Calculated properties

With r2SCAN+U, with a whole hole, we obtain for CuMnO2 in C2/m (element: O, hole: whole) a r2SCAN+U O K-edge energy at the first inflection point of 530.0 eV, an O K-edge first peak position (r2SCAN+U) of 530.4 eV, an O 1s X-ray absorption cross section at the lowest-energy peak from r²SCAN+U of 0.53 Mb and an energy of the strongest O K-edge peak in r2SCAN+U of 541.1 eV.